We ran DFT (r2SCAN) on a near-interface oxygen vacancy in the Al2O3/As-terminated GaAs(001) stack (1.8 Å into the amorphous Al2O3 from interface 1, the upper As-terminated (001) face of GaAs against Al2O3, at a site bonded to 3 Al) (remark: one site in one model; shallow levels aren't counted) and found that its stable charge across the gap of GaAs is 0.00 e.